Calculated properties

[Al(C$_{7}$H$_{4}$O$_{3}$)(H$_{2}$O)$_{4}$]⁺(aq), octahedral, singlet, ligand bound by 1 carboxyl O and 1 phenolic O; ligand, in any protonation state: salicylate by B3LYP-D4/C-PCM with no outer waters => bond length from Al to the ligand's phenolic O 1.795 Å, bond length from Al to the ligand's carboxyl O 1.818 Å, shortest bond length from Al to water 1.941 Å, longest bond length from Al to water 1.973 Å